First-principles data

ωB97M-V//ωB97X-D3(BJ) predicts that gaseous SeCl(NH2) (name: amidochloroselenium) (remark: not checked against measurements; spin-contaminated) has a VDE (fragmented anion, loosely held together) of 4.34 eV.
ωB97M-V//ωB97X-D3(BJ) gives the gas-phase dissociative electron attachment e⁻ + WI6 → WI5⁻ + I (remark: not checked against measurements; far from the other functionals; the neutral has a lower form) a thermodynamic threshold energy at 0 K of -3.78 eV.